{"formula": "α-In2Se3-like monolayer In2S3", "case": "at -2% biaxial strain, uniform polarization reversal at fixed lattice, starting with the fourfold metal below and sixfold above, s is the path length over all atoms", "xc": "r2SCAN+rVV10", "remark": "not checked against measurements", "energy relative to the start at s = 0.38 Å [meV per 5-atom cell]": 4.8, "energy relative to the start at s = 0.83 Å [meV per 5-atom cell]": 12.2, "energy relative to the start at s = 1.24 Å [meV per 5-atom cell]": 5.3, "energy relative to the start at s = 1.63 Å [meV per 5-atom cell]": -23.2, "energy relative to the start at s = 1.99 Å [meV per 5-atom cell]": -61.0, "energy relative to the start at s = 2.39 Å [meV per 5-atom cell]": -84.4}